First-principles data

At the PBEsol level, rhenium-site molybdenum (Mo_Re) in rhombohedral Li2IrReO6 (lithium iridium rhenium oxide) in R3 (sublattice concentration 1/4) shows a calculated ε(lowest unoccupied) − ε(highest occupied) of 0.000 eV.
According to PBE+D3(BJ), Hf substituting for Sn in SnMoS4 in P-6m2 (under -2% of biaxial strain in the (0001) plane, 1 in 4) has a calculated ε(lowest unoccupied) − ε(highest occupied) of 0.023 eV.
According to LDA, Bi$_{Te}$ in orthorhombic Cd$_{2}$SeTe in Pmn2$_{1}$ (Bi doping level: 12.5%) has a calculated ε(lowest unoccupied) − ε(highest occupied) of 0.000 eV.
At the r2SCAN level, a neutral Hf vacancy in HfPtSi in Pnma (24-atom cell) shows a calculated ε(lowest unoccupied) − ε(highest occupied) of 0.000 eV.
According to LDA, Bi$_{Sn}$ in trigonal SnGe$_{9}$Si$_{2}$ in P3m1 (1 in every 4 substituted) has a calculated ε(lowest unoccupied) − ε(highest occupied) of 0.000 eV.
According to PBEsol, S$_{B}$ in orthorhombic BC$_{2}$N in Pmm2 (1 in every 8 substituted) has a calculated ε(lowest unoccupied) − ε(highest occupied) of 0.000 eV.
According to rev-vdW-DF2, rhombohedral zinc indium sulfide has a calculated ε(lowest unoccupied) − ε(highest occupied) of 0.180 eV.
At the PBE0@PBE level, neutral P$_{Ga}$ (site 2 of 5) in trigonal AlGa$_{5}$P$_{6}$ in P3m1 (36-atom simulation cell) shows a calculated ε(lowest unoccupied) − ε(highest occupied) of 1.136 eV.
According to PBEsol, Y$_{Cd}$ in trigonal ZnCdO$_{2}$ in P3m1 (1 in every 9 substituted) has a calculated ε(lowest unoccupied) − ε(highest occupied) of 0.000 eV.
According to PBE0, Se$_{I}$ in tetragonal AgO$_{4}$I in I-42m (1 in every 4 substituted) has a calculated ε(lowest unoccupied) − ε(highest occupied) of 0.000 eV.
At the PBE+D3(BJ) level, a neutral Mg-on-Sn antisite in MgSnN2 in R3m (64-atom cell) shows a calculated ε(lowest unoccupied) − ε(highest occupied) of 0.000 eV.
According to revPBE+D3, neutral Al$_{As}$ (site 1 of 3) in orthorhombic Al$_{3}$PAs$_{2}$ in C222 (24-atom simulation cell) has a calculated ε(lowest unoccupied) − ε(highest occupied) of 0.000 eV.
According to PBE, Ga$_{Sn}$ in NaCl-type tin selenide (1 in every 16 substituted) has a calculated ε(lowest unoccupied) − ε(highest occupied) of 0.000 eV.
At the r2SCAN level, neutral V$_{C}$ (site 2 of 2) in rhombohedral carbon in R-3m (36-atom simulation cell) shows a calculated ε(lowest unoccupied) − ε(highest occupied) of 0.000 eV.
According to PBE, N substituting for O (site 4 of 6) in W3MoO12 in P4 (4.17% N) has a calculated ε(lowest unoccupied) − ε(highest occupied) of 0.000 eV.
At the r2SCAN level, neutral V$_{Sn}$ (site 2 of 2) in trigonal Sn$_{5}$SiGe$_{6}$ in P31m (36-atom simulation cell) shows a calculated ε(lowest unoccupied) − ε(highest occupied) of 0.000 eV.